DFT results

HSE06 gives Zn replacing Fe (Zn_{Fe}) in orthorhombic FeAl3Si2 (space group Pbcn) (site fraction 1/4) (remark: doubtful: it includes the strain energy of another functional's geometry) a substitutional energy of 2.29 eV.
HSE06 gives rhombohedral In5Te2Se2S (space group R3m) (remark: doubtful: it includes the strain energy of another functional's geometry) a ΔHf of -0.39 eV atom⁻¹.
LDA predicts that P replacing Te (P_{Te}) (site 4 of 4) in trigonal Hf4PtSe6Te4 (space group P3m1) (P doping level: 8.33%) has a N(E) within ~0.4 eV of EF of 0.216 states/eV per atom.
r2SCAN gives the (100) tetragonal Na3CrO4 surface (space group I-42m) (12.5 Å thick film) a surface energy per unit area of 0.70 J m-2.
mBEEF gives As replacing Te (As_{Te}) (site 1 of 4) in triclinic MgBeCd2Te4 (space group P1) (site fraction 1/16) (remark: doubtful: it includes the strain energy of another functional's geometry) a substitutional energy of 1.74 eV.
PBEsol gives the (001) monoclinic Sr2ZnO3 surface (space group C2/c) (11.8 Å thick film) a surface energy per unit area of 1.01 J m-2.
AM05 predicts that monoclinic La3Sc3As2S (space group Cm) has a N(E) within ~0.4 eV of EF of 1.147 states/eV per atom.
TM gives C substituting for N (next to 3 In, 1 Sc and 2 Y) in YScInN3 (space group P2/m) (1 in 12) a theoretical widest band gap in the vicinity of the Fermi level of 0.894 eV and a theoretical energy gap between occupied and unoccupied states of 0.000 eV.